Calculations on Au4NiCd (P4/mmm) with MS-B86bl yield a calculated bandgap of 0.00 eV.
With DFT (LDA), we obtain for InVHf2 (No. 123) a 589 nm reflectivity of 54.23 %, a n(589 nm) of 4.452, an optical extinction coefficient at a wavelength of 589 nm of 3.030, a n(193 nm) of 1.155 and an optical extinction coefficient at a wavelength of 193 nm of 2.040.
Calculations on Ga3Cr7 (No. 12) with DFT (r2SCAN) (remark: doubtful) yield a density of states N(E) averaged over approximately EF ± 0.2 eV of 0.354 states/eV per atom, a spin polarisation in the vicinity of the Fermi level of -4.46 %, a G_VRH of 74.58 GPa, a modulus of elasticity (Hill average) of 175.4 GPa, a maximum spin magnetic moment on a single atom of 3.151 μ_B and a Poisson's ratio from the Hill-averaged bulk and shear moduli of 0.176.
With SevenNet-l3i5 (machine-learned potential), we obtain for SrIrIn (Pnma) a volume of 24.4 Å³ per atom.